DFT results

| Formula | Symmetry | Case | Functional | Remark | Result | experiment |
|---|---|---|---|---|---|---|
| Hf2O8SiSn | Cmm2, No. 35 | - | MACE-MPA-0 (machine-learned potential) | - | lowest Γ-point phonon frequency excluding acoustic modes (imaginary reported as negative) 99.76 1/cm | - |
| Ag2GeHgS4 | I-42m, No. 121 | - | HSE | - | computed band gap 1.26 eV | - |
| CoMn3 | Pm-3m, No. 221 | - | HSE | doubtful | computed band gap 0.00 eV | - |
| BiCuZn | Cmcm, No. 63 | - | HSE | doubtful: it includes the strain energy of another functional's geometry | E_form 0.01 eV/atom | - |
| elpasolite Cs2F6LuNa | - | - | r²SCAN+SOC | - | E_form -3.59 eV/atom | - |
| Au2BaGaGe | I-4m2, No. 119 | -0.75% biaxial strain in the (110) plane | HSE | - | density of states within about 0.2 eV of the Fermi energy 0.377 states/eV per atom; total energy per atom referenced to zero strain 0.348 meV per atom; average in-plane stress (σxx + σyy)/2 (tensile > 0) -0.401 GPa | - |
| TiNi (nitinol) | Pmma, No. 51 | on the lattice of TiPd | EAM (force field) | without LO-TO splitting | ω_max(Γ) 207 1/cm | - |
| AsBaO6SrY | F-43m, No. 216 | - | GGA-PBEsol | - | electron effective mass 0.52 m0 | - |
| AgAu2CuIn2 | P-4m2, No. 115 | - | GGA-PBEsol | without LO-TO splitting | ω_max(Γ) 166 1/cm | - |
| MgScTi | P4/nmm | - | MACE-MPA-0 (machine-learned potential) | - | E_form 0.03 eV/atom | - |
| CdGa | P-6m2, No. 187 | - | r²SCAN | - | density of states within about 0.2 eV of the Fermi energy 0.377 states/eV per atom; direction-averaged Drude plasma frequency 10.64 eV; basal-plane Drude plasma energy ħω_p 11.12 eV; c-axis Drude plasma frequency 9.592 eV; ρ0λ averaged over transport directions 7.098 10⁻¹⁶ Ω m²; in-plane ρλ product 6.423 10⁻¹⁶ Ω m² | - |
| Sn2TaS3Te3 | P3m1 | - | HSE | - | density of states within about 0.2 eV of the Fermi energy 0.432 states/eV per atom | - |
| HfS (hafnium monosulfide) | P6_3/mmc, No. 194 | - | GGA-PBEsol | - | E_form -1.57 eV/atom | - |
| Cu2O6RbSc3 | C2/m, No. 12 | - | SevenNet-l3i5 (machine-learned potential) | doubtful: the cell and its end members may not have kept one structure | formation energy referenced to the R-3m phases of ScCuO2 and ScRbO2 116.3 meV per atom | - |
| CdPbSe2 | R-3m, No. 166 | +2% uniaxial strain along [0001] | r²SCAN | - | avg. transverse strain εT -0.654 % | - |
| ScPdAuZn | F-43m | - | GGA-PBEsol | - | lowest Γ-point phonon frequency excluding acoustic modes (imaginary reported as negative) 86.82 1/cm | - |
| FrLi3S2 | P-3m1, No. 164 | +1% biaxial strain in the (10-10) plane | GGA-PBEsol | - | computed lowest direct bandgap 2.679 eV | - |
| Al5Bi4In2P3 | R3m, No. 160 | - | GGA-PBEsol | - | modulus of rigidity (Hill average) 22.19 GPa; polycrystalline Young's modulus (Hill) 58.12 GPa; C11 83.08 GPa; C12 38.15 GPa; C13 29.31 GPa; C33 99.36 GPa | - |
| CSe2TaV | P3m1, No. 156 | - | LDA | - | atomic volume 15.4 Å^3/atom | - |
| Al4P2AsSb | Amm2 | +1.5% biaxial strain in the (001) plane | r²SCAN | - | maximum first-shell P–neighbour separation r_max 2.459 angstrom; perpendicular strain ε⊥ along the (001) normal -1.457 % | - |
| As2In4PSb | I-4, No. 82 | - | PET-OMAD-S+D3(BJ) (machine-learned potential) | - | E_form -0.08 eV/atom | - |
| O8PtSSe | Cm, No. 8 | +1.6% biaxial strain in the (010) plane, other dimensions held | PET-OMat-S+D3(BJ) (machine-learned potential) | - | total energy per atom referenced to zero strain 1.414 meV per atom; average in-plane stress (σxx + σyy)/2 (tensile > 0) 0.969 GPa | - |
| Hf2Si (dihafnium silicide) | I4/mcm, No. 140 | +1% uniaxial strain along [110] | r²SCAN | - | lattice parameter along the a axis 6.584 angstrom; c-axis lattice parameter 5.159 angstrom; mass per unit volume 11.44 g cm⁻³; average nearest-neighbour interatomic distance 2.727 angstrom; distance from silicon to the closest atom in its first coordination shell 2.580 angstrom; maximum first-shell Si–neighbour separation r_max 2.808 angstrom | unstrained Hf2Si (Al2Cu type, I4/mcm): a = 6.553, c = 5.186 Å; unstrained Hf2Si (tetragonal, I4/mcm): density 11.7 g/cm³ (calculated from lattice constants) |
| F6IrSn | R-3, No. 148 | on the lattice of PbIrF6 | GGA-PBEsol | - | density of states within about 0.2 eV of the Fermi energy 0.853 states/eV per atom; highest spin magnetic moment among all atomic sites 0.500 μ_B | - |